crystal & system & functional & result \\
\hline
4H-Ge & neutral V$_{Ge}$ defect (site 2 of 2), periodic cell with 32 atoms & GGA-PBEsol & average outward displacement of the defect's nearest neighbors -0.311 Å; greatest distance moved by any host atom 0.335 Å \\
NiCoSi$_4$ & film, in (100) orientation,, film thickness ~8 Å, {110}-oriented with respect to the parent cubic axes & LDA & density of states within about 0.2 eV of the Fermi energy 0.406 states/eV per atom \\